First-principles data

| formula | case | functional | remark | Bader charge of the reacting Mg atom at the transition state [e] | Bader charge of the reacting O atom at the transition state [e] | Bader charge of the reacting S atom at the transition state [e] | Bader charge of the reacting F atom at the transition state [e] |
|---|---|---|---|---|---|---|---|
| MgO (100) surface, no adsorbates | ligand transfer O* + SOF2 → O-SOF* + F*, which hands F to a top Mg atom (originally bonded to 5 O), periodic surface cell, 1.41 nm² in area | r²SCAN+rVV10 | other bonds change too; the saddle may be that of another motion | 1.76 | -1.43 | 2.58 | -0.91 |